Simulation summary

Q: What does r²SCAN+rVV10 give for AsBa$_2$BiMg in Cmc2$_1$?
A: The formation energy from the elements is -1.14 eV/atom.